DFT results

According to HSE06, a substitutional Pt impurity neighboring a C interstitial defect (Pt<sub>Si</sub>–C<sub>i</sub>) in elemental silicon (charge +1, spin 1/2, about Cs symmetry, nucleus: Si with 4 Si at 2.32 to 2.36 Å, 3.29 Å from the atom with the most spin, mean of 2 alike) (remark: the isotropic part lacks core polarization) has an eigenvalue of A(²⁹Si) closest to zero of -37.9 MHz, an intermediate-magnitude principal value of the ²⁹Si hyperfine tensor of -38.5 MHz and a largest-magnitude principal value of the ²⁹Si hyperfine tensor of -56.1 MHz.